Simulation summary

InGaZnO$_{4}$ (amorphous, low density, 4.75 g/cm³), Zn atom (bonded to 4 O; 3.89 Å from the defect) at interstitial H (charge +1; as a hydroxyl; nearest metals Zn at 2.4 Å, Ga at 2.5 Å, Ga at 2.6 Å, In at 2.8 Å and In at 3.0 Å) by HSE06 on r2SCAN geometries (remark: such values missed their lab check; a learned potential made the glass; includes a lasting rearrangement of the glass) → nuclear quadrupole coupling constant C_Q of ⁶⁷Zn -27.6 MHz